According to SevenNet-0+D3(BJ) (machine-learned potential), a neutral rubidium-on-cesium antisite defect in CsRbTe (space group P4/nmm) (24-atom cell, μ_i = μ_i(pure element)) has an E_form of 0.08 eV.
According to PET-OMat-S (machine-learned potential), TiRhCoSn (space group F-43m) (remark: not the ground state) has a lowest zone-center optical phonon frequency (negative if imaginary) of 153.2 cm-1.
At the r2SCAN+SOC level, a neutral Ti vacancy (site 1 of 2) in Ti3NTe (space group Cmcm) (30-atom cell, from the pure elements) (remark: doubtful: it includes the strain energy of another functional's geometry) shows an E_form of 2.17 eV.
According to GGA-PBEsol, a neutral vacant zinc site in a sheet of ZnBr2 (supercell of 36 atoms) has an IP of 6.41 eV.
According to vdW-DF-C09, the (11-20) MgLaNi2Ga2 surface (space group P-3m1) (8.4 Å thick) has a near-Fermi-level density of states (DOS, window half-width ≈ 0.2 eV) of 0.766 states/eV per atom.
At the GGA-PBEsol level, sodium substituting for aluminum (site 1 of 2) in SrAl4O7 (space group C2/c) (1 out of 8) shows a calculated maximum gap around the Fermi energy of 3.639 eV and a calculated energy gap between occupied and unoccupied states of 0.238 eV. Measurements on SrAl4O7 (C2/c) find an optical gap of 5.11 eV (powder, doped with 15% Dy3+, combustion synthesis, UV absorption).
At the GGA-PBEsol level, a neutral vacant vanadium site in VMnGa (space group I4mm) (supercell of 27 atoms) shows a near-Fermi-level density of states (DOS, window half-width ≈ 0.4 eV) of 0.770 states/eV per atom.
At the HISS level, the (100) Cu5Ge surface (space group Cmmm) (7.3 Å thick) shows a calculated bandgap energy of 0.00 eV.